* potassium lanthanum oxide (KLaO2) [R-3m]: GW (G0W0 from r²SCAN) computed band gap 5.87 eV
* Ca6Sb2PS [P2_1/c]: r²SCAN+rVV10 computed band gap 0.00 eV
* thallium gadolinium copper fluoride (TlGdCu2F8) [I422]: DFT-HSE06 computed band gap 3.80 eV
* NaTlPuBr6 [P-31c]: DFT-HSE06 computed band gap 1.29 eV
* Ga4Sb2O9 [Pbam]: DFT-HSE06 computed band gap 4.05 eV
* Cd4Be3Si3O12Se [P-43n]: DFT-HSE06 computed band gap 4.41 eV
* CrPm6Si2S14 [P1]: DFT-HSE06 (remark: 4f levels left out) computed band gap 1.55 eV
* Cd2AsCl2 [P21/c]: DFT-HSE06 computed band gap 1.91 eV
* intermetallic CaMg2Bi2 [P-3m1]: GW (G0W0 from r²SCAN) computed band gap 1.48 eV
* Sr3As2O8 [R-3m]: DFT-HSE06 computed band gap 6.15 eV
* RbAgS2O8 [P-1]: DFT-HSE06 computed band gap 2.10 eV
* Cu2SnV3P6O24 [P1]: DFT-HSE06 computed band gap 0.36 eV
* Sc2SeSBr2 [Pmm2]: DFT-HSE06 computed band gap 2.55 eV
* La8Sb5Te [I-4]: r²SCAN+rVV10 computed band gap 0.00 eV
* chromium ruthenium silicide (Cr6RuSi) [Pm-3]: DFT-r2SCAN computed band gap 0.00 eV
* zinc gallium vanadium oxide (Zn2GaV3O11) [P-1]: DFT-HSE06 computed band gap 4.15 eV